| Compound | Space group | Functional | Minimum iridium–gallium bond distance d_min [Å] | Minimum lanthanum–iridium bond distance d_min [Å] |
|---|---|---|---|---|
| La2Ir2Ga | Immm | r²SCAN | 2.60 | 3.05 |